Simulation summary

low-density amorphous InGaZnO4 (5.53 g/cm³), In atom (bonded to 4 O; to 5 O without the defect; 2.51 Å from the defect) at an O vacancy holding one H (charge +1; as H on metal; the missing O was bonded to 3 In and 1 Ga; nearest metals Ga at 1.9 Å, In at 2.5 Å, In at 2.5 Å, In at 2.6 Å and Ga at 3.3 Å) by DFT (r2SCAN) (remark: not checked against measurements; a learned potential made the glass; without the cell's charged background, about 0.2 eV higher per unit of positive charge; with the core hole its sign may differ) → In 1s XPS binding energy shift (initial-state approximation) referenced to the mean of all In sites in the defect-free film 0.17 eV, initial-state In 1s core-level shift (CLS) from the same atom's binding energy in the pristine structure 0.31 eV
amorphous mixed oxide of indium, gallium and zinc in the atomic proportions 2:1:1, In atom (bonded to 6 O; to 5 O without the defect; 2.62 Å from the defect) at interstitial H (charge -1; as a hydroxyl; nearest metals In at 2.4 Å, In at 2.6 Å, Zn at 2.6 Å, In at 2.6 Å and In at 3.3 Å) by DFT (r2SCAN) (remark: not checked against measurements; a learned potential made the glass; it may ionize in a larger cell; metals trap two of the electrons, and in HSE06 such forms are almost never as stable as charge +1; without the cell's charged background, about 0.2 eV higher per unit of positive charge; with the core hole its sign may differ) → In 1s XPS binding energy shift (initial-state approximation) referenced to the mean of all In sites in the defect-free film -0.08 eV, initial-state In 1s core-level shift (CLS) from the same atom's binding energy in the pristine structure 0.03 eV
amorphous mixed oxide of indium, gallium and zinc in the atomic proportions 3:1:1, In atom (bonded to 5 O; to 6 O without the defect; 2.39 Å from the defect) at an O vacancy (charge +2; the missing O was bonded to 2 In, 1 Ga and 1 Zn; nearest metals Zn at 2.1 Å, In at 2.4 Å, Ga at 2.5 Å, In at 2.7 Å and Zn at 3.3 Å) by DFT (r2SCAN) (remark: not checked against measurements; a learned potential made the glass; includes a lasting rearrangement of the glass; without the cell's charged background, about 0.2 eV higher per unit of positive charge; with the core hole its sign may differ) → In 1s XPS binding energy shift (initial-state approximation) referenced to the mean of all In sites in the defect-free film -0.28 eV, initial-state In 1s core-level shift (CLS) from the same atom's binding energy in the pristine structure 0.26 eV
am-In2O3, In atom (with a share of the trapped electrons; neighbours O at 2.12, 2.12, 2.14 and 2.20 Å; nearest metal In at 3.04 Å; 2.75 Å from the defect) at interstitial H (charge -1; as a hydroxyl; nearest metals In at 2.6 Å, In at 2.7 Å, In at 2.8 Å, In at 2.9 Å and In at 2.9 Å) by DFT (r2SCAN) (remark: not checked against measurements; a learned potential made the glass; it may ionize in a larger cell; metals trap two of the electrons, and in HSE06 such forms are almost never as stable as charge +1; includes a lasting rearrangement of the glass; without the cell's charged background, about 0.2 eV higher per unit of positive charge; with the core hole its sign may differ) → In 1s XPS binding energy shift (initial-state approximation) referenced to the mean of all In sites in the defect-free film 0.21 eV, initial-state In 1s core-level shift (CLS) from the same atom's binding energy in the pristine structure 0.06 eV